Calculated properties

Within PBE, TaNbO₅ (space group Cm, no. 8) is found to have an energy relative to the C2/m ordering with 0% unlike pairs of 2.206 meV/atom.